Calculated properties

low-density a-InGaZnO4 (ρ = 4.75 g/cm³), Ga atom (bonded to 4 O; 2.72 Å from the defect) at an O vacancy holding one H (charge -1; as H on metal; the missing O was bonded to 2 In and 1 Zn; nearest metals In at 2.1 Å, In at 2.1 Å, Zn at 2.2 Å, Zn at 2.7 Å and Zn at 3.6 Å) by HSE06 on r²SCAN geometries (remark: such values missed their lab check; a learned potential made the glass; metals trap two of the electrons, and in HSE06 such forms are almost never as stable as charge +1) → C_Q(⁷¹Ga) 15.5 MHz